DFT results

Ba-Ag-Zn-Al compound Ba2AgZn6Al (C2/m, no. 12); r²SCAN; 450 nm reflectance 56 %; 550 nm reflectance 61 %; 633 nm reflectance 69 %; 650 nm reflectance 70 %
Mg-Ag-Ga compound Mg3Ag4Ga (Immm, no. 71); r²SCAN; mean atoms-in-molecules (AIM) charge on Mg 1.55 e; mean atoms-in-molecules (AIM) charge on Ag -0.82 e; mean atoms-in-molecules (AIM) charge on Ga -1.36 e
H3NRb2Sn2 (P2_1/c, no. 14); r2SCAN+rVV10; formation energy per atom -0.39 eV atom⁻¹
Sc-Cu compound ScCu (Pnma, no. 62); r²SCAN; mean atoms-in-molecules (AIM) charge on Sc 1.49 e; mean atoms-in-molecules (AIM) charge on Cu -1.49 e
Li-Pd compound Li4Pd3 (I4/mmm, no. 139); r²SCAN; ε′(633 nm) -6.7; imaginary permittivity ε″ at 633 nm 9.7
TlCd2MnBr8 (thallium cadmium manganese bromide) (P-1, no. 2); r2SCAN+U+rVV10; hole effective mass at 20 degrees from the direction perpendicular to the bc plane 1.4 m₀; effective mass of holes in a direction inclined at 11° to [011] 2.1 m₀; effective mass of holes in a direction inclined at 26° to [01−1] 4.4 m₀
H4SSm2 (R-3m, no. 166); r²SCAN; in-plane (ab) hole effective mass 0.11 m₀; mh* along c 1.7 m₀
Ca3LaRhO6 (calcium lanthanum rhodium oxide) (R-3c, no. 167); r²SCAN; in-plane (ab) hole effective mass 3.8 m₀; mh* along c 2.6 m₀